Calculated properties

monoclinic SnGeSi$_{8}$C$_{10}$ [Pm, #6] by GFN1-xTB (tight binding) -> volume 12 A^3/atom